Simulation summary

formula  symmetry  theory  result
thortveitite-type zinc diphosphate  -  LC-ωPBE  onset of strong absorption (10 per μm) 13.41 eV; reflectance at 589 nm 4.002 %; refractive index at 589 nm 1.500; extinction coefficient at 589 nm 0.000; refractive index at 193 nm 1.544; extinction coefficient at 193 nm 0.000
ordered Hf₀.₇₅Zr₀.₂₅O₂  P-4m2  DFT-r2SCAN  density 9.472 g/cm³; mean distance to the nearest neighbour 2.058 Å; lattice constant a 3.571 Å; lattice constant c 10.37 Å; mean distance from the Zr site to its 4 nearest neighbours 2.067 Å
Ni1 O3 Pt3 S5 Sr1  Cm  DFT-r2SCAN  largest spin moment on one atom 1.444 μB
B1 Pt6 Ti2  Fm-3m  DFT-PBEsol  reflectance at 589 nm 55.70 %; refractive index at 589 nm 4.674; extinction coefficient at 589 nm 3.163; refractive index at 193 nm 1.591; extinction coefficient at 193 nm 1.970